Calculated properties

Calculations on AlMe2Cl adsorbed on GaN(0001), with H on three in four of the top Ga atoms (molecular adsorbate, areal density 0.95 nm⁻²) with rev-vdW-DF2//r2SCAN+rVV10 (remark: not checked against measurements; the slab has an unscreened polarization field; counts from the monomer, though the vapour can be largely dimers; a bond of the surface opens) yield an adsorption energy, defined as E(adsorbate/surface) − E(surface) − E(free adsorbate) of -1.55 eV.